| Crystal | Space group | Case | Functional | Remark | Result |
|---|---|---|---|---|---|
| AlF9Sc2 | No. 164 | - | DFT-HSE06 | - | calculated Eg (direct) 8.981 eV |
| Ta3NbRu2 | Amm2 | - | rev-vdW-DF2 | - | average DOS within approximately ±0.4 eV of the Fermi level 0.848 states/eV per atom |
| Hf3Se4Te2 | No. 12 | (100) biaxial strain, ε = -4.5% | MGGAC | - | calculated band-gap energy 0.00 eV |
| AgCaISe | No. 166 | constrained to the CaAgTeI lattice | r2SCAN+D3(BJ) | without LO-TO splitting | ω_max(Γ) 219 1/cm |
| BaN2 | No. 15 | - | DFT-PBEsol | - | softest optical mode frequency at q = 0 (negative if unstable) 89.06 1/cm |
| TiPtRhZn | I-4m2 | on the lattice of TiPtNiZn | DFT-PBEsol | - | ρph(300 K) in the ab plane 15.74 μΩ-cm; c-axis electron-phonon resistivity at 300 K 4.750 μΩ-cm; λ 0.218; electron mean free path λ (300 K) 12.77 nm |
| Ag2Si2Y | No. 139 | - | HISS | - | calculated band-gap energy 0.00 eV |
| AsFTe | No. 186 | - | SOGGA | - | direction-averaged optical dielectric constant 11.11; long-wavelength index of refraction (isotropic average) 3.333 |
| Ag2MgSe4Si | No. 82 | - | WC | - | directionally averaged hole effective mass (harmonic mean) 0.992 m_e |
| Co2IrV3 | No. 12 | - | OFR2 | - | average volume per atom 12.1 Å^3/atom |
| GeTi | No. 187 | constrained to the SnGe lattice | DFT-r2SCAN | - | average DOS within approximately ±0.2 eV of the Fermi level 0.689 states/eV per atom; spin polarization near the Fermi level 98.05 %; maximum atom-resolved spin moment 0.628 μB |
| La2NiPd | No. 123 | - | DFT-PBEsol | - | calculated band-gap energy 0.00 eV |